Simulation summary

H2S adsorbed on low-cristobalite SiO2(101) with a surface OCH3 density of 4.9 nm⁻², coverage 0.61 per nm², intact by RPA+rSE@PBEsol//r²SCAN+rVV10 (remark: not checked against measurements; distant slab atoms move, so it may depend on the cell's size) → adsorption energy E_ads (negative = exothermic) -0.29 eV